Computed values

polar orthorhombic Hf0.5Zr0.5O2 (space group 29) with a cation-site Ti fraction of 9.38% (no applied stress, one SQS realization with cell contents Zr15Hf14Ti3O64) was studied in r2SCAN+rVV10, where its mass density ρ equals 7.873 g/cm³ and its effective frequency of the polar lattice vibrations equals 289 cm-1.

tetragonal (P42/nmc) Hf0.5Zr0.5O2 with Ti on 6.25% of the cation sites (stress-free, one quasi-random Hf15Zr15Ti2O64 cell) was studied in r2SCAN+rVV10, where its mass density ρ equals 8.063 g/cm³.

Within PBEsol, N atoms dispersed at random in the lattice interstices of intermetallic IrAl [Pm-3m, no. 221] (2.8 per 100 host sites, initial site from a DFT search) (remark: the interstitials may not be on their most stable site; many interstitials left their starting site) is found to have a ρ_calc of 13.4 g/cm³ and a relative volume difference from the pristine crystal with the same number of sites (uncertain by 0.5 percentage points or more) of 2.2 %.

A random distribution of niobium vacancies in niobium silicide (NbSi2) [P6_222, no. 180] (concentration 37% on the niobium sublattice, 12.2 per 100 sites overall) was studied in PBEsol, where its ρ_calc equals 4.62 g/cm³ and its relative volume difference from the pristine crystal with the same number of sites (uncertain by 0.5 percentage points or more) equals -4.5 %.